Calculated properties

hcp Ru (space group P63/mmc), -1% uniaxial strain along [1-100]; GFN1-xTB (tight binding); strain-induced change in total energy: 1.526 meV atom⁻¹; σ (uniaxial, tension positive): -3.879 GPa
orthorhombic indium gallium sulfide (InGaS₃) (space group Cmc2₁), +0.75% biaxial strain in the (010) plane; r²SCAN+D3(BJ); strain-induced change in total energy: 1.112 meV atom⁻¹; average in-plane stress (tensile positive): 1.048 GPa
orthorhombic lead cadmium sulfide (Pb₂CdS₃) (space group Immm), +1.5% biaxial strain in the (001) plane; PET-MAD-S 1.6 (machine-learned potential); strain-induced change in total energy: 3.491 meV atom⁻¹; average in-plane stress (tensile positive): 1.486 GPa
stishovite (SiO₂) (space group P4₂/mnm), -3% uniaxial strain along [100], other dimensions held; mBEEF; strain-induced change in total energy: 10.89 meV atom⁻¹; σ (uniaxial, tension positive): -14.38 GPa